Calculated properties

crystal & symmetry & theory & electron band mass [m₀] \\
\hline
olivine MgNiSiO$_4$ & - & r2SCAN+U & 8.20 \\
monoclinic MnFe$_2$(PO$_4$)$_3$ & No. 15 & r2SCAN+U & 17.00 \\
triclinic NiCr$_2$Ti$_3$(PO$_4$)$_6$ & No. 1 & r2SCAN+U & 25.00 \\
K6SnBr8 & R-3 & r2SCAN+rVV10 & 2.20 \\
AlCrIrO6 & P42nm & r2SCAN+U & 2.90 \\
monoclinic PuO$_2$(SeO$_3$) & No. 11 & r2SCAN+rVV10 & 22.00 \\
CaY2Se2S2 & P2/m & r2SCAN+rVV10 & 0.45 \\
monoclinic NiVO$_4$ & No. 8 & r2SCAN+U & 2.50 \\
monoclinic K$_2$Cu$_2$ThTe$_4$ & No. 12 & r2SCAN+rVV10 & 0.59 \\
RaMnP2O7 & P-1 & r2SCAN+U & 0.51 \\
triclinic RbSiSe$_3$ & No. 2 & r2SCAN+rVV10 & 0.88 \\
trigonal KAlMo$_2$O$_8$ & No. 164 & r²SCAN & 6.50 \\